Simulation summary

Within DFT-r2SCAN, the O_N defect (site 3 of 4) in rhombohedral In2N8Sc3Y3 in R-3m, rhombohedral (1 in 24) is found to have a ΔE_sub of -2.90 eV.

Within DFT-r2SCAN, the Pb_Ga defect in triclinic As3GaIn3N in P1, triclinic (1 in 4) is found to have a ΔE_sub of 1.30 eV.

Sb substituting for Bi (site 2 of 2) in SrBi2ZrO6 in R3 (1 in 8) was studied in DFT-r2SCAN (remark: doubtful: the cell isn't fully relaxed), where its ΔE_sub equals -0.30 eV.

The Pd_Cu defect in tetragonal Al2CuNb in P4/mmm, tetragonal (1 in 8) was studied in MACE-MPA-0 (machine-learned potential), where its ΔE_sub equals -0.76 eV.

Within optB88-vdW, the Ir_Pt defect in orthorhombic NbPtSi in Pnma, orthorhombic (1 in 8) (remark: doubtful: it includes the strain energy of another functional's geometry) is found to have a ΔE_sub of -0.17 eV.

Within r2SCAN+D4, P substituting for O in MgH6Cu3O6Cl2 in P-3m1 (1 in 18) (remark: doubtful: it includes the strain energy of another functional's geometry) is found to have a ΔE_sub of 4.68 eV.

The Ti_Zr defect (8-fold site) in hexagonal MnSb3Zr5 in P6_3/mcm, hexagonal (1 in 20) was studied in MACE-MPA-0 (machine-learned potential), where its ΔE_sub equals 0.30 eV.

The Ga_B defect in tetragonal AsB2Ir5Mg2 in P4/mbm, tetragonal (1 in 12) was studied in MS-B86bl (remark: doubtful), where its ΔE_sub equals 1.60 eV.

Within DFT (LDA), the Cu_Si defect in cubic GaPtSi in F-43m, cubic (1 in 8) (remark: doubtful: it includes the strain energy of another functional's geometry) is found to have a ΔE_sub of 0.88 eV.

Within SevenNet-l3i5 (machine-learned potential), the Se_N defect (site 4 of 4) in monoclinic HfN8Zr7 in C2/m, monoclinic (1 in 24) is found to have a ΔE_sub of 3.25 eV.

The Na_K defect in monoclinic F2K2O5P2 in C2/c, monoclinic (1 in 8) was studied in PET-MAD-S 1.6+D3(BJ) (machine-learned potential), where its ΔE_sub equals 0.43 eV.

The Mn_Co defect in rhombohedral CoFe3Nb2 in R-3m, rhombohedral (1 in 4) was studied in SevenNet-l3i5 (machine-learned potential), where its ΔE_sub equals 0.00 eV.

Sc substituting for W in hexagonal WC in P-6m2 (1 in 18) was studied in PET-OMat-S (machine-learned potential), where its ΔE_sub equals 0.60 eV.

The Zn_Li defect in orthorhombic K2LiSb in Cmcm, orthorhombic (1 in 8) was studied in DFT (LDA) (remark: doubtful: it includes the strain energy of another functional's geometry), where its ΔE_sub equals 1.40 eV.

Within r2SCAN+D3(BJ), the As_S defect (site 4 of 7) in trigonal Hf3S7TeZr in P3m1, trigonal (1 in 28) is found to have a ΔE_sub of 2.97 eV.

I substituting for Se in FrAu3Se2 in P-3m1 (1 in 12) was studied in optB88-vdW (remark: doubtful: it includes the strain energy of another functional's geometry), where its ΔE_sub equals 0.79 eV.

Within DFT-PBEsol, the Hg_Ge defect in rhombohedral Ge3SnTe4 in R3m, rhombohedral (1 in 12) is found to have a ΔE_sub of 0.10 eV.

Within DFT-PBEsol, the N_O defect (site 4 of 4) in monoclinic MgMn4O8 in C2, monoclinic (1 in 16) is found to have a ΔE_sub of 3.25 eV.

The Al_Ni defect (next to 1 Co, 1 Ge, 7 Ni and 4 Si) in monoclinic CoGe2Ni7Si2 in Pm, monoclinic (1 in 14) was studied in DFT-HSE06, where its ΔE_sub equals 0.59 eV.

Within GAM, the Pb_Al defect (6-fold site) in monoclinic Ag2Al7Y3 in C2/m, monoclinic (1 in 21) (remark: doubtful: it includes the strain energy of another functional's geometry) is found to have a ΔE_sub of 1.91 eV.

Within DFT-HSE06, the Ru_Si defect in tetragonal Ni2Si2Zr in I4/mmm, tetragonal (1 in 10) is found to have a ΔE_sub of 2.88 eV.

Within DFT-r2SCAN, the S_Se defect (site 1 of 3) in rhombohedral Ge3La8Se5 in R-3m, rhombohedral (1 in 10) is found to have a ΔE_sub of -0.26 eV.

The Cd_In defect (site 1 of 5) in monoclinic GaIn5PSb5 in Cm, monoclinic (1 in 15) was studied in PET-OMat-S+D3(BJ) (machine-learned potential), where its ΔE_sub equals 0.35 eV.

Ga substituting for Si in NiSiP2 in P3m1 (1 in 9) was studied in PET-OMAD-S (machine-learned potential), where its ΔE_sub equals 0.18 eV.